{"formula": "monoclinic CoNi2Pd", "sg": "Cm, no. 8", "case": "neutral Co_Pd, 36-atom simulation cell", "xc": "r²SCAN+rVV10", "remark": "doubtful", "total magnetization of the cell [Bohr magnetons]": 36.23}